Simulation summary

With LAK on r²SCAN geometries, we obtain for an In atom (bonded to 6 O; to 5 O without the defect; 3.64 Å from the defect) at interstitial H (charge -1; as a hydroxyl; nearest metals Zn at 2.5 Å, Ga at 2.5 Å, In at 2.6 Å, In at 2.7 Å and Zn at 3.0 Å) in low-density non-crystalline InGaZnO₄ (mass density 5.24 g/cm³) (remark: such values missed their lab check, which had only other elements; a learned potential made the glass; metals trap two of the electrons, and in HSE06 such forms are almost never as stable as charge +1; includes a lasting rearrangement of the glass; the sign means little, as η is near 1) a ¹¹⁵In quadrupole coupling C_Q (eQV_zz/h) of -191 MHz. With LAK on r²SCAN geometries, we obtain for an In atom (bonded to 5 O; 3.82 Å from the defect) at an O vacancy (charge +2; the missing O was bonded to 1 In and 2 Zn; nearest metals Zn at 2.2 Å, In at 2.6 Å, Zn at 2.9 Å, Zn at 3.2 Å and In at 3.2 Å) in amorphous In-Ga-Zn oxide (In:Ga:Zn = 3:1:2) (remark: such values missed their lab check, which had only other elements; a learned potential made the glass) a ¹¹⁵In quadrupole coupling C_Q (eQV_zz/h) of -169 MHz. Calculations on an In atom (bonded to 6 O at 2.11 to 2.46 Å) in a-InGaZnO (In:Ga:Zn = 2:1:1) (sample 7, generated by quenching, no defect introduced) with r²SCAN with semicore states (remark: such values missed their lab check, which had only other elements; a learned potential made the glass) yield a ¹¹⁵In quadrupole coupling C_Q (eQV_zz/h) of 178 MHz. With HSE06 on r²SCAN geometries, we obtain for an In atom (bonded to 5 O; to 6 O without the defect; 2.17 Å from the defect) at an O vacancy (charge 0; the missing O was bonded to 4 In; nearest metals In at 1.8 Å, In at 2.2 Å, In at 2.9 Å, In at 3.0 Å and In at 3.1 Å) in glassy In₂O₃ (remark: such values missed their lab check, which had only other elements; a learned potential made the glass; it may ionize in a larger cell; includes a lasting rearrangement of the glass; the sign means little, as η is near 1) a ¹¹⁵In quadrupole coupling C_Q (eQV_zz/h) of -271 MHz.